First-principles data

| crystal | symmetry | case | method | strain energy per atom [meV per atom] | average in-plane normal stress (+ tensile, − compressive) [GPa] |
|---|---|---|---|---|---|
| AuUSb$_2$ | P4/nmm, no. 129 | +3% biaxial strain parallel to (001), zero out-of-plane strain | SevenNet-0 (machine-learned potential) | 21.87 | 4.591 |
| Pt2SnGeSe2 | P21 | -4.5% biaxial strain in the (001) plane, other dimensions held | r2SCAN meta-GGA | 89.61 | -17.83 |